{"formula": "K4Na2AsP", "sg": "P-6m2", "xc": "r²SCAN", "r2SCAN gap without the coupling [eV]": 0.75}
{"formula": "CsLiZn2Cl6", "sg": "C2/c", "xc": "r²SCAN", "r2SCAN gap without the coupling [eV]": 4.75}
{"formula": "C7H3Br2NO", "sg": "P-1", "xc": "r²SCAN", "r2SCAN gap without the coupling [eV]": 3.52}
{"formula": "KNbO(P2O7)", "sg": "P21/c", "xc": "r²SCAN", "r2SCAN gap without the coupling [eV]": 3.96}